Relaxed structures from a DFT study of As on O's site in ZrO2 (P21/c)

They can include metastable forms and reference structures, such as a clean host or a free molecule. Learned potentials proposed many of the starting structures, and made any amorphous part.

A periodic cell (AsO95Zr48, charge -1), relaxed in HSE06:
144
Lattice="-4.2917 -10.4497 -5.2508 4.2917 -10.4497 5.2508 -11.1685 5.2249 5.2802" pbc="T T T"
Zr -3.394 -10.225 -3.725
O -4.962 -9.095 -2.747
O -4.504 -11.784 -2.503
O -4.496 -6.558 -2.506
O -2.637 -14.782 -1.813
O -7.784 -9.566 -1.805
O -2.648 -9.569 -1.819
O -2.616 -4.32 -1.845
Zr -6.068 -10.673 -1.515
Zr -6.06 -5.451 -1.516
Zr -3.834 -13.278 -1.101
Zr -8.971 -8.056 -1.069
Zr -3.834 -8.057 -1.097
O -2.088 -17.402 -0.818
O -7.245 -12.18 -0.785
O -2.13 -12.184 -0.814
O -12.377 -6.973 -0.77
O -7.251 -6.956 -0.787
O -2.134 -6.929 -0.81
O -0.24 -19.612 -0.109
O -5.388 -14.414 -0.114
O -0.207 -14.401 -0.11
O -10.533 -9.187 -0.086
O -5.393 -9.187 -0.124
O -0.327 -9.162 -0.128
O -10.531 -3.975 -0.095
O -5.381 -3.955 -0.117
O -0.232 -3.918 -0.135
O -4.926 -11.726 0.127
O -4.936 -6.488 0.122
O -10.067 -6.498 0.153
O -3.068 -13.955 0.805
O -8.223 -8.71 0.85
O -3.084 -8.697 0.812
O -13.364 -3.501 0.837
O -8.208 -3.492 0.827
O -3.056 -3.485 0.78
Zr -1.338 -18.06 1.098
Zr -6.508 -12.872 1.106
Zr -1.356 -12.85 1.086
Zr -11.629 -7.61 1.134
Zr -6.509 -7.598 1.139
Zr -1.375 -7.554 1.094
Zr -11.634 -2.413 1.134
Zr -6.468 -2.422 1.121
Zr -1.333 -2.378 1.081
Zr -4.251 -15.462 1.542
Zr 0.915 -15.442 1.519
Zr -4.25 -10.233 1.516
Zr 0.653 -10.143 1.507
Zr -4.271 -4.997 1.537
Zr 0.905 -4.982 1.527
Zr -4.25 0.225 1.541
Zr -9.414 -10.252 1.556
Zr -9.394 -5.002 1.559
O -2.526 -16.555 1.831
O -7.676 -11.348 1.819
O -2.519 -11.326 1.817
O -2.539 -6.081 1.828
O -7.656 -6.046 1.817
O -2.526 -0.875 1.815
O -12.832 -6.109 1.852
O -7.639 -0.917 1.859
O -5.81 -14.347 2.523
O -0.651 -14.31 2.509
O -10.947 -9.072 2.546
O -5.808 -9.116 2.492
O -10.984 -3.892 2.537
O -5.81 -3.885 2.523
O -0.665 -3.858 2.498
O -5.815 1.339 2.537
O -0.786 -9.005 2.566
O -0.219 -11.753 2.741
O -5.329 -6.564 2.734
O -0.193 -6.523 2.746
O -5.355 -17.027 2.766
O -5.352 -11.818 2.753
O -10.522 -11.749 2.781
O -10.488 -6.56 2.782
O -10.503 -1.366 2.774
O -5.332 -1.347 2.772
O -3.481 -14.793 3.441
O -3.499 -9.605 3.43
O 1.58 -9.602 3.445
O -3.474 -4.333 3.423
O -8.649 -14.819 3.461
O -8.69 -9.694 3.474
O -8.668 -4.345 3.489
O -8.61 0.854 3.464
Zr -6.942 -15.9 3.733
Zr -6.915 -10.713 3.712
Zr -12.094 -5.457 3.74
Zr -1.766 -5.441 3.734
Zr -12.078 -0.214 3.742
Zr -1.796 -10.672 3.76
Zr -12.067 -10.643 3.759
Zr -6.97 -5.49 3.819
Zr -6.89 -0.235 3.77
Zr 0.484 -13.267 4.147
Zr -4.647 -8.05 4.115
Zr -9.816 -13.259 4.186
Zr -4.681 -13.299 4.175
Zr -9.759 -8.063 4.157
Zr 0.465 -8.044 4.165
O -7.885 -7.293 4.157
Zr -4.671 -2.853 4.176
Zr -9.844 -2.808 4.202
Zr -9.806 2.378 4.183
O 2.204 -12.162 4.394
O -2.907 -6.99 4.43
O -8.064 -12.22 4.462
O -2.96 -12.186 4.469
O -8.094 -1.763 4.457
O -6.148 -9.289 5.1
O -6.185 -3.93 5.139
O -1.089 -9.198 5.166
O -5.618 -6.595 5.348
O -5.762 -11.77 5.404
O -10.933 -11.711 5.406
O -0.63 -11.729 5.385
O -11.014 -6.48 5.384
O -0.628 -6.494 5.391
O -5.808 -1.274 5.41
O -11.005 -1.192 5.372
O -10.935 3.973 5.413
O -3.895 -8.759 6.066
O -9.016 -8.742 6.058
O 1.23 -8.705 6.066
O -3.908 -3.536 6.077
O -9.073 1.751 6.099
O -9.358 -3.143 6.192
Zr -7.165 -7.859 6.284
Zr -2.213 -7.619 6.375
As -8.184 -5.609 6.387
Zr -7.425 -2.392 6.397
Zr -5.032 -10.301 6.798
Zr -5.197 -5.044 6.806
O -8.537 -11.342 7.093
O -3.404 -6.127 7.09
O -8.495 -0.786 7.081
O -6.616 -9.196 7.78
O -6.6 -3.749 7.869
O -6.175 -6.638 8.065
Zr -7.794 -5.387 9.009

A periodic cell (AsO95Zr48, charge +1), relaxed in HSE06:
144
Lattice="-4.2917 -10.4497 -5.2508 4.2917 -10.4497 5.2508 -11.1685 5.2249 5.2802" pbc="T T T"
Zr -3.361 -10.216 -3.745
O -4.962 -9.146 -2.778
O -4.529 -11.839 -2.522
O -4.503 -6.588 -2.493
O -7.782 -9.606 -1.861
O -2.627 -9.556 -1.852
O -2.592 -14.783 -1.831
O -2.598 -4.244 -1.843
Zr -6.038 -10.645 -1.522
Zr -6.101 -5.482 -1.525
Zr -3.787 -13.3 -1.07
Zr -8.974 -8.082 -1.095
Zr -3.811 -8.057 -1.098
O -2.094 -17.368 -0.764
O -7.227 -12.154 -0.838
O -2.106 -12.153 -0.771
O -7.265 -6.975 -0.791
O -12.411 -6.943 -0.767
O -2.115 -6.927 -0.77
O -0.132 -19.571 -0.14
O -5.37 -14.4 -0.12
O -0.22 -14.385 -0.114
O -10.541 -9.187 -0.093
O -5.38 -9.199 -0.14
O -0.22 -9.178 -0.117
O -10.577 -3.967 -0.104
O -5.42 -4.016 -0.09
O -0.239 -3.956 -0.118
O -4.913 -11.71 0.116
O -10.083 -6.518 0.144
O -4.929 -6.527 0.138
O -3.048 -13.953 0.804
O -8.191 -8.764 0.773
O -3.04 -8.75 0.786
O -8.255 -3.561 0.768
O -3 -3.553 0.75
O -13.319 -3.505 0.826
Zr -1.353 -18.05 1.107
Zr -6.472 -12.824 1.093
Zr -1.335 -12.834 1.122
Zr -11.649 -7.628 1.132
Zr -6.502 -7.622 1.112
Zr -1.329 -7.64 1.119
Zr -11.627 -2.382 1.144
Zr -1.208 -2.56 1.161
Zr -6.603 -2.426 1.163
Zr -4.254 -15.456 1.535
Zr 0.91 -15.438 1.525
Zr -9.396 -10.226 1.548
Zr -4.235 -10.232 1.533
Zr 0.937 -10.219 1.543
Zr 0.959 -5.066 1.539
Zr -9.422 -5.027 1.54
Zr -4.238 -5.032 1.548
Zr -4.361 0.235 1.526
O -2.558 -0.991 1.658
O -2.521 -16.535 1.835
O -7.697 -11.358 1.848
O -2.542 -11.354 1.855
O -7.709 -6.161 1.865
O -2.53 -6.153 1.861
O -12.86 -6.142 1.867
O -7.743 -0.92 1.89
O -0.689 -14.365 2.506
O -5.825 -14.324 2.502
O -0.627 -9.151 2.519
O -10.963 -9.106 2.533
O -5.807 -9.102 2.502
O -0.621 -3.951 2.531
O -10.966 -3.889 2.537
O -5.795 -3.887 2.514
O -5.865 1.359 2.533
O -5.369 -11.783 2.743
O -5.351 -17.021 2.766
O -10.495 -11.772 2.782
O -0.228 -11.826 2.804
O -10.529 -6.566 2.785
O -5.36 -6.561 2.76
O -0.194 -6.602 2.769
O -10.528 -1.34 2.781
O -5.386 -1.325 2.798
O 1.825 -9.362 3.249
O -8.634 -14.777 3.429
O -3.507 -14.801 3.427
O -8.608 -9.511 3.413
O -3.489 -9.547 3.425
O -8.601 -4.289 3.375
O -3.454 -4.317 3.402
O -8.641 0.896 3.437
Zr -6.921 -15.9 3.749
Zr -6.907 -10.648 3.729
Zr -6.923 -5.439 3.737
Zr -12.049 -10.67 3.778
Zr -1.818 -10.704 3.767
Zr -1.765 -5.475 3.751
Zr -12.08 -5.449 3.767
Zr -12.09 -0.234 3.753
Zr -6.938 -0.223 3.767
Zr -4.716 -13.298 4.145
Zr -4.66 -2.821 4.135
Zr 0.339 -13.395 4.187
Zr -9.757 -13.22 4.175
Zr -9.826 -8.053 4.186
Zr -4.681 -8.055 4.165
Zr 0.507 -8.076 4.173
Zr -9.827 -2.857 4.164
Zr -9.805 2.384 4.16
O -3.059 -12.183 4.455
O -8.101 -12.121 4.508
O -8.162 -6.867 4.549
O -2.988 -6.929 4.482
O -8.144 -1.693 4.504
As 1.61 -11.131 4.989
O -6.248 -9.167 5.138
O -1.129 -9.175 5.142
O -6.208 -3.949 5.115
O -10.963 3.917 5.343
O -10.921 -11.688 5.407
O -5.79 -11.713 5.396
O -10.941 -6.493 5.429
O -5.793 -6.488 5.374
O -0.651 -6.485 5.379
O -10.94 -1.283 5.415
O -5.792 -1.275 5.401
O -0.898 -11.778 5.467
O -9.04 -8.764 6.042
O -8.991 -3.61 5.97
O -3.875 -3.492 6.018
O -3.921 -8.732 6.06
O 1.164 -8.59 6.141
O -9.073 1.693 6.065
Zr -7.341 -2.39 6.343
Zr -7.353 -7.611 6.381
Zr -2.199 -7.613 6.36
Zr -5.031 -4.995 6.73
Zr -5.119 -10.219 6.793
O -8.569 -11.353 7.144
O -3.363 -6.101 7.086
O -8.541 -0.941 7.135
O -8.578 -6.24 7.309
O -6.589 -3.839 7.714
O -6.679 -9.099 7.784
O -6.114 -6.566 7.969
Zr -7.503 -5.294 8.903

A periodic cell (AsO95Zr48, charge +4, net moment 1 μB), relaxed in HSE06:
144
Lattice="-4.2917 -10.4497 -5.2508 4.2917 -10.4497 5.2508 -11.1685 5.2249 5.2802" pbc="T T T"
Zr -3.332 -10.162 -3.584
O -4.952 -9.064 -2.706
O -4.507 -11.769 -2.559
O -4.491 -6.532 -2.477
O -2.54 -4.247 -1.851
O -7.792 -9.538 -1.805
O -2.587 -9.509 -1.814
O -2.658 -14.873 -1.741
Zr -6.072 -10.632 -1.482
Zr -6.069 -5.439 -1.507
Zr -3.804 -13.284 -1.079
Zr -8.966 -8.045 -1.081
Zr -3.838 -8.008 -1.065
O -2.062 -17.483 -0.812
O -7.237 -12.171 -0.79
O -2.093 -12.176 -0.822
O -12.314 -6.991 -0.785
O -7.258 -6.943 -0.793
O -2.111 -6.883 -0.79
O -1.854 -1.72 -0.633
O -0.121 -19.961 -0.099
O -0.228 -14.45 -0.108
O -5.378 -14.407 -0.08
O -10.553 -9.174 -0.085
O -5.386 -9.169 -0.099
O -0.245 -9.191 -0.13
O -10.524 -3.947 -0.096
O -5.367 -3.948 -0.145
O -0.248 -3.961 0.044
O -4.908 -11.704 0.111
O -10.046 -6.467 0.138
O -4.943 -6.501 0.14
O -3.052 -13.918 0.816
O -8.232 -8.718 0.812
O -3.064 -8.711 0.802
O -13.364 -3.478 0.841
O -8.186 -3.493 0.797
O -3.14 -3.523 0.812
Zr -1.383 -18.062 1.137
Zr -6.469 -12.833 1.098
Zr -1.334 -12.84 1.1
Zr -6.518 -7.637 1.116
Zr -1.371 -7.619 1.092
Zr -11.657 -2.415 1.117
Zr -6.458 -2.407 1.09
Zr -11.518 -7.605 1.154
Zr -1.584 -2.449 1.303
Zr 0.898 -15.48 1.534
Zr -4.229 -15.426 1.53
Zr -9.398 -10.252 1.546
Zr -4.245 -10.226 1.544
Zr 0.849 -10.226 1.479
Zr -9.361 -4.974 1.547
Zr -4.297 -5.06 1.557
Zr -4.285 0.227 1.558
Zr 0.86 -5.162 1.668
O -2.522 -16.567 1.82
O -7.681 -11.35 1.823
O -2.506 -11.316 1.831
O -12.851 -6.133 1.811
O -7.665 -6.099 1.844
O -7.646 -0.894 1.807
O -2.542 -6.118 1.867
O -2.609 -0.883 1.913
O -5.821 -14.34 2.524
O -0.625 -14.318 2.52
O -10.979 -9.108 2.537
O -5.809 -9.109 2.504
O -0.673 -9.101 2.507
O -10.96 -3.885 2.528
O -5.814 -3.895 2.515
O -5.834 1.371 2.527
O -0.683 -3.894 2.587
O -5.377 -16.989 2.715
O -5.341 -11.797 2.738
O -0.175 -11.794 2.749
O -10.502 -6.575 2.749
O -10.495 -1.341 2.746
O -5.347 -1.349 2.75
O -10.511 -11.797 2.781
O -5.355 -6.583 2.775
O -0.221 -6.585 2.762
O -8.618 -14.777 3.411
O -3.482 -14.785 3.414
O -8.639 -9.575 3.421
O 1.637 -9.57 3.38
O -8.639 -4.34 3.449
O -3.479 -4.313 3.42
O -3.492 -9.55 3.488
O -8.613 0.801 3.465
Zr -6.932 -10.686 3.711
Zr -1.77 -10.671 3.722
Zr -6.934 -5.448 3.739
Zr -12.057 -0.215 3.722
Zr -6.863 -15.817 3.759
Zr -12.061 -10.701 3.786
Zr -12.045 -5.458 3.752
Zr -1.806 -5.431 3.758
Zr -6.907 -0.249 3.75
Zr -4.65 -13.274 4.149
Zr 0.481 -13.281 4.129
Zr -9.818 -13.31 4.191
Zr -9.838 -8.097 4.16
Zr -4.709 -8.051 4.16
Zr 0.48 -8.07 4.155
Zr -9.825 -2.843 4.184
Zr -4.671 -2.82 4.155
O -2.94 -12.177 4.45
O -8.122 -6.977 4.437
O -8.135 -12.184 4.474
O -2.981 -6.933 4.54
O -8.111 -1.741 4.468
O -6.195 -9.23 5.093
O -6.246 -3.939 5.145
O -1.115 -9.16 5.152
As -10.241 2.599 5.255
O -10.954 -11.798 5.429
O -5.8 -11.778 5.351
O -0.593 -11.708 5.361
O -10.946 -6.508 5.373
O -5.8 -6.495 5.395
O -0.593 -6.486 5.358
O -10.95 -1.269 5.397
O -5.783 -1.278 5.389
O -9.067 -8.783 6.025
O 1.23 -8.755 6.042
O -3.875 -3.533 6.034
O -9.08 -3.509 6.072
O -3.996 -8.639 6.277
Zr -7.424 -7.641 6.311
Zr -2.07 -7.614 6.308
O -9.123 1.769 6.279
Zr -7.368 -2.375 6.359
Zr -5.126 -10.407 6.737
Zr -5.159 -4.902 6.746
O -8.527 -11.332 7.132
O -8.623 -6.168 7.078
O -8.548 -0.88 7.113
O -3.521 -6.276 7.206
O -6.529 -9.049 7.656
O -6.693 -3.849 7.767
O -6.241 -6.452 7.95
Zr -4.694 -7.782 8.112
Zr -7.874 -5.399 8.881

A periodic cell (AsO95Zr48, charge +5), relaxed in HSE06:
144
Lattice="-4.2917 -10.4497 -5.2508 4.2917 -10.4497 5.2508 -11.1685 5.2249 5.2802" pbc="T T T"
Zr -3.37 -10.215 -3.696
O -4.959 -9.12 -2.745
O -4.504 -11.794 -2.518
O -4.481 -6.583 -2.529
O -2.616 -14.775 -1.853
O -7.773 -9.543 -1.861
O -2.61 -9.524 -1.83
Zr -6.064 -10.679 -1.534
Zr -6.11 -5.493 -1.517
Zr -3.812 -13.277 -1.095
Zr -8.991 -8.066 -1.084
Zr -3.835 -8.064 -1.084
O -2.121 -17.425 -0.798
O -2.088 -12.172 -0.769
O -7.277 -6.968 -0.782
O -12.428 -6.904 -0.757
O -7.269 -12.109 -0.743
O -2.141 -6.823 -0.734
O -0.194 -19.632 -0.119
O -5.36 -14.398 -0.106
O -0.195 -14.436 -0.121
O -10.585 -9.164 -0.102
O -5.381 -9.191 -0.125
O -0.232 -9.191 -0.1
O -0.216 -4.018 -0.083
O -10.567 -3.917 -0.092
O -5.5 -3.976 -0.048
O -4.91 -11.725 0.114
O -10.092 -6.483 0.141
O -4.936 -6.504 0.096
O -2.994 -3.683 0.54
O -3.012 -13.991 0.79
O -8.222 -8.755 0.799
O -3.044 -8.737 0.78
O -13.363 -3.457 0.845
O -8.252 -3.482 0.817
Zr -1.402 -18.124 1.101
Zr -1.362 -12.854 1.105
Zr -6.47 -12.822 1.115
Zr -11.641 -7.605 1.137
Zr -6.512 -7.631 1.101
Zr -1.359 -7.618 1.13
Zr -11.661 -2.369 1.13
Zr -1.339 -2.429 1.114
Zr -6.561 -2.439 1.171
Zr 0.771 -15.642 1.426
Zr -4.248 -15.459 1.53
Zr -4.253 -10.241 1.501
Zr 0.835 -10.211 1.518
Zr -4.233 -5.056 1.536
Zr -9.423 -5.001 1.537
Zr 0.919 -5.01 1.543
Zr -9.409 -10.223 1.566
Zr -4.28 0.222 1.578
O -2.529 -16.594 1.843
O -2.528 -11.354 1.834
O -7.694 -6.118 1.839
O -2.6 -1.007 1.822
O -7.667 -0.861 1.848
O -7.717 -11.364 1.912
O -2.55 -6.155 1.876
O -12.845 -6.111 1.878
O -5.799 -14.329 2.523
O -10.963 -9.094 2.542
O -5.801 -9.107 2.516
O -0.646 -9.12 2.509
O -10.961 -3.858 2.548
O -5.79 -3.885 2.523
O -0.661 -3.879 2.507
O -5.858 1.343 2.538
O -0.531 -14.408 2.602
O -5.34 -6.564 2.703
O -0.206 -6.572 2.746
O -5.346 -17.016 2.764
O -10.515 -11.796 2.774
O -5.353 -11.782 2.75
O -0.226 -11.812 2.783
O -10.508 -6.559 2.792
O -10.521 -1.306 2.753
O -5.423 -1.328 2.807
O -3.433 -4.258 3.35
O -8.898 0.905 3.348
O -3.469 -14.772 3.425
O -8.598 -14.72 3.425
O 1.716 -9.601 3.362
O -3.461 -9.549 3.388
O -8.595 -4.3 3.39
O -8.619 -9.483 3.484
Zr -6.895 -15.876 3.742
Zr -12.111 -10.693 3.72
Zr -6.928 -10.658 3.719
Zr -1.814 -10.66 3.735
Zr -6.881 -5.373 3.661
Zr -1.745 -5.423 3.733
Zr -12.094 -5.44 3.764
Zr -6.946 -0.201 3.794
Zr -11.928 -0.347 3.867
Zr -4.684 -13.282 4.146
Zr -4.578 -8.03 4.08
Zr -9.796 -13.263 4.171
Zr 0.471 -8.076 4.151
Zr -9.868 -8.028 4.16
Zr -9.799 -2.894 4.187
Zr -4.649 -2.806 4.167
Zr -9.819 2.484 4.247
Zr 0.175 -13.218 4.328
O 2.238 -12.226 4.381
O -2.963 -12.169 4.488
O -8.104 -6.854 4.529
O -2.928 -6.928 4.456
O -8.149 -1.693 4.484
O -8.175 -12.064 4.574
O -1.091 -9.208 5.145
O -6.22 -3.919 5.146
O -6.219 -9.134 5.183
O -5.644 -6.407 5.268
O -10.996 -11.765 5.369
O -0.677 -11.753 5.439
O -5.8 -11.701 5.372
O -10.93 -6.512 5.43
O -0.611 -6.51 5.381
O -10.902 -1.341 5.41
O -5.815 -1.235 5.402
O -10.978 3.955 5.393
O 1.246 -8.805 6.014
O -3.896 -8.724 6.01
O -9.005 -3.649 6.03
O -3.868 -3.488 6.03
Zr -7.064 -7.524 6.1
O -9.062 1.731 6.058
O -9.071 -8.707 6.191
Zr -2.181 -7.598 6.367
Zr -7.337 -2.4 6.363
Zr -4.973 -10.289 6.71
Zr -5.034 -4.945 6.796
O -3.374 -6.108 7.104
O -8.56 -0.926 7.105
O -8.643 -6.484 7.24
O -8.622 -11.211 7.275
O -6.678 -3.892 7.781
As -8.95 -8.086 7.949
O -6.175 -6.504 7.921
O -7.288 -8.767 7.974
Zr -7.696 -5.347 9.025

A periodic cell (AsO95Zr48, charge +6, net moment 1 μB), relaxed in HSE06:
144
Lattice="-4.2917 -10.4497 -5.2508 4.2917 -10.4497 5.2508 -11.1685 5.2249 5.2802" pbc="T T T"
Zr -3.365 -10.222 -3.685
O -4.956 -9.108 -2.738
O -4.5 -11.801 -2.495
O -4.499 -6.577 -2.491
O -7.778 -9.537 -1.858
O -2.58 -14.796 -1.834
O -2.632 -9.566 -1.805
Zr -6.07 -10.668 -1.523
Zr -6.151 -5.486 -1.485
Zr -3.781 -13.285 -1.083
Zr -8.999 -8.071 -1.081
Zr -3.855 -8.088 -1.06
O -2.101 -17.448 -0.812
O -2.037 -12.22 -0.787
O -7.254 -12.133 -0.764
O -7.293 -6.971 -0.763
O -12.438 -6.892 -0.758
O -2.134 -6.914 -0.787
O -0.315 -3.957 -0.215
O -0.172 -19.581 -0.082
O -5.343 -14.408 -0.109
O -10.588 -9.165 -0.09
O -5.389 -9.202 -0.118
O -0.243 -9.176 -0.096
O -10.548 -3.923 -0.106
O -5.497 -3.989 -0.047
O -4.892 -11.738 0.114
O -10.105 -6.482 0.124
O -4.939 -6.507 0.109
O -3.077 -3.528 0.718
O -2.975 -14.013 0.787
O -8.237 -8.745 0.82
O -3.053 -8.728 0.801
O -13.343 -3.472 0.848
O -8.241 -3.485 0.818
Zr -1.419 -18.111 1.114
Zr -1.33 -12.857 1.116
Zr -6.458 -12.82 1.108
Zr -11.648 -7.605 1.117
Zr -6.507 -7.638 1.111
Zr -1.361 -7.611 1.125
Zr -11.615 -2.406 1.109
Zr -6.557 -2.409 1.169
Zr -1.349 -2.409 1.2
Zr -4.251 -15.464 1.526
Zr -4.239 -10.259 1.499
Zr 0.789 -10.222 1.495
Zr -9.403 -5.002 1.518
Zr -4.233 -5.03 1.547
Zr 0.768 -15.683 1.596
Zr -9.404 -10.231 1.563
Zr 0.936 -5.042 1.558
Zr -4.284 0.212 1.568
O -2.508 -11.357 1.815
O -2.525 -6.115 1.841
O -2.567 -0.946 1.83
O -2.543 -16.606 1.858
O -7.697 -11.334 1.878
O -12.858 -6.127 1.875
O -7.702 -6.139 1.865
O -7.7 -0.869 1.859
O -5.811 -14.331 2.51
O -5.781 -9.116 2.486
O -0.632 -9.114 2.507
O -10.959 -3.899 2.541
O -5.808 -3.885 2.54
O -0.625 -3.889 2.497
O -5.852 1.338 2.531
O -0.647 -14.39 2.601
O -10.982 -9.086 2.555
O -5.341 -11.79 2.738
O -10.519 -6.557 2.732
O -5.343 -6.569 2.711
O -0.195 -6.575 2.747
O -5.358 -17.022 2.75
O -10.499 -11.773 2.793
O -0.236 -11.81 2.769
O -10.507 -1.376 2.759
O -5.404 -1.334 2.789
O 1.803 -14.558 3.338
O 1.742 -9.676 3.311
O -3.507 -14.791 3.434
O -8.623 -14.746 3.44
O -3.455 -9.576 3.395
O -8.606 -4.329 3.402
O -3.456 -4.303 3.41
O -8.739 0.895 3.419
O -8.621 -9.484 3.533
Zr -6.884 -15.865 3.728
Zr -12.071 -10.701 3.749
Zr -6.901 -10.653 3.698
Zr -1.8 -10.68 3.74
Zr -12.1 -5.43 3.75
Zr -6.874 -5.371 3.665
Zr -1.745 -5.429 3.736
Zr -11.984 -0.408 3.794
Zr -6.944 -0.205 3.781
Zr -4.553 -8.043 4.045
Zr -4.678 -13.271 4.147
Zr -9.866 -7.964 4.051
Zr -9.746 -13.22 4.194
Zr 0.465 -8.071 4.154
Zr -9.793 -2.905 4.186
Zr -4.654 -2.805 4.167
Zr -9.755 2.443 4.223
Zr 0.168 -13.269 4.271
O 2.1 -12.154 4.405
O -2.894 -6.96 4.438
O -2.952 -12.186 4.477
O -8.103 -12.119 4.511
O -8.149 -1.713 4.509
O -8.102 -6.92 4.561
O -1.091 -9.208 5.144
O -6.197 -9.132 5.074
O -6.228 -3.914 5.164
O -11.051 -9.153 5.302
O -5.616 -6.376 5.266
O -0.671 -11.759 5.415
O -11.003 -11.739 5.417
O -5.778 -11.681 5.373
O -10.903 -6.48 5.382
O -0.595 -6.528 5.375
O -10.92 -1.304 5.41
O -5.808 -1.241 5.41
O -11.023 3.977 5.394
O 1.265 -8.829 5.977
O -3.951 -8.687 6.04
O -9.001 -3.687 6.04
Zr -6.963 -7.557 6.079
O -3.879 -3.465 6.051
O -9.113 1.731 6.051
Zr -2.19 -7.614 6.368
Zr -7.341 -2.4 6.355
Zr -5.04 -10.253 6.752
Zr -5.02 -4.919 6.792
O -8.575 -11.276 7.119
O -8.784 -7.227 7.09
O -3.392 -6.11 7.099
O -8.548 -0.93 7.142
O -6.842 -9.095 7.656
O -6.671 -3.856 7.812
O -6.308 -6.48 7.906
As -8.243 -8.02 8.539
Zr -7.646 -5.188 9.083

A periodic cell (AsO95Zr48, charge +7), relaxed in HSE06:
144
Lattice="-4.2917 -10.4497 -5.2508 4.2917 -10.4497 5.2508 -11.1685 5.2249 5.2802" pbc="T T T"
Zr -3.436 -10.169 -3.769
O -4.971 -9.045 -2.758
O -4.473 -11.785 -2.528
O -4.488 -6.418 -2.499
O -2.589 -14.736 -1.88
O -2.655 -9.461 -1.916
O -7.757 -9.55 -1.839
Zr -6.057 -10.655 -1.527
Zr -6.209 -5.572 -1.459
Zr -3.843 -13.304 -1.127
Zr -9.033 -8.095 -1.058
Zr -3.845 -8.006 -1.069
O -2.153 -17.355 -0.784
O -7.209 -12.151 -0.798
O -1.996 -12.147 -0.779
O -12.455 -6.922 -0.771
O -2.168 -6.759 -0.755
O -7.332 -6.962 -0.719
Zr -4.091 -2.801 -0.693
O -0.145 -14.478 -0.17
O -0.183 -19.606 -0.148
O -5.368 -14.412 -0.106
O -0.202 -9.282 -0.129
O -10.575 -9.173 -0.077
O -5.365 -9.209 -0.119
O -5.467 -4.07 -0.093
O -0.246 -3.999 -0.087
O -10.556 -3.929 -0.097
O -0.065 -1.279 -0.007
O -4.847 -11.74 0.119
O -4.97 -6.563 0.148
O -10.12 -6.507 0.181
O -4.991 -1.294 0.257
O 0.457 -12.005 0.599
O -3.038 -14.074 0.716
O -3.006 -8.762 0.733
O -8.206 -8.787 0.802
O -8.232 -3.553 0.802
O -13.357 -3.455 0.82
O -3.031 -3.536 0.802
Zr -1.524 -12.91 1.004
Zr -1.435 -18.091 1.077
Zr -6.46 -12.827 1.11
Zr -11.688 -7.626 1.131
Zr -1.386 -7.554 1.105
Zr -11.619 -2.39 1.106
Zr -6.525 -7.673 1.154
Zr -1.269 -2.468 1.222
Zr -6.622 -2.404 1.234
Zr 0.861 -15.722 1.376
Zr -4.223 -10.243 1.503
Zr 0.935 -5.031 1.535
Zr -4.314 -15.498 1.554
Zr -9.391 -10.247 1.558
Zr 0.867 -10.01 1.551
Zr -4.301 -5.095 1.616
Zr -9.407 -5.037 1.554
Zr -4.26 0.227 1.596
O -2.528 -0.944 1.721
O -12.904 -6.073 1.804
O -2.563 -16.607 1.886
O -7.673 -11.363 1.895
O -2.411 -11.368 1.89
O -7.727 -6.187 1.906
O -2.58 -6.155 1.891
O -7.725 -0.905 1.904
As 1.278 -12.777 2.078
O -0.144 -14.048 2.406
O -5.795 -14.333 2.533
O -10.942 -9.098 2.51
O -5.763 -9.131 2.51
O -0.655 -9.054 2.531
O -10.969 -3.876 2.519
O -5.825 -3.901 2.532
O -0.653 -3.878 2.553
O -5.829 1.338 2.555
O -5.305 -11.789 2.746
O -0.218 -6.53 2.746
O -5.351 -17.017 2.796
O -10.505 -11.8 2.761
O -5.366 -6.577 2.763
O -10.508 -1.361 2.78
O -5.383 -1.339 2.806
O -10.576 -6.55 2.876
O 0.125 -11.678 3.018
O -8.618 -14.759 3.423
O -3.409 -14.711 3.371
O -3.45 -9.559 3.404
O 1.755 -9.502 3.402
O -8.625 -4.337 3.427
O -3.485 -4.336 3.427
O -8.609 -9.524 3.492
O -8.658 0.891 3.466
O 2.013 -13.39 3.556
Zr -12.177 -5.321 3.611
Zr -12.093 -10.678 3.702
Zr -6.878 -10.671 3.724
Zr -6.925 -15.894 3.771
Zr -1.832 -10.631 3.798
Zr -1.786 -5.455 3.771
Zr -6.933 -5.446 3.756
Zr -11.913 -0.258 3.797
Zr -6.929 -0.208 3.789
Zr -9.821 -8.067 4.106
Zr -4.625 -8.05 4.14
Zr -9.751 -13.252 4.154
Zr -4.677 -13.283 4.158
Zr 0.443 -8.018 4.181
Zr -9.786 -2.866 4.166
Zr -4.657 -2.817 4.162
Zr -9.823 2.395 4.167
O -2.938 -12.176 4.515
O -2.943 -6.967 4.482
O -8.107 -1.735 4.484
O -8.143 -12.074 4.552
O -8.11 -6.941 4.589
O -6.228 -9.149 5.145
O -1.092 -9.207 5.168
O -6.216 -3.95 5.157
O -10.987 -11.801 5.349
O -5.777 -11.705 5.383
O -5.697 -6.48 5.353
O -0.641 -6.522 5.4
O -10.928 -1.327 5.385
O -5.769 -1.253 5.401
O 1.23 -8.762 6.02
O -3.871 -3.476 6.046
O -3.916 -8.74 6.056
O -9.009 -3.533 6.057
O -9.127 1.768 6.069
O -9.072 -8.686 6.282
Zr -7.086 -7.637 6.31
Zr -7.298 -2.37 6.342
Zr -2.208 -7.635 6.396
Zr -5.081 -10.231 6.8
Zr -5.009 -4.974 6.758
O -3.359 -6.109 7.1
O -8.54 -0.896 7.077
O -8.564 -11.234 7.209
O -8.66 -6.276 7.204
O -6.642 -9.116 7.78
O -6.653 -3.894 7.765
O -6.212 -6.532 7.943
Zr -7.64 -5.245 8.92
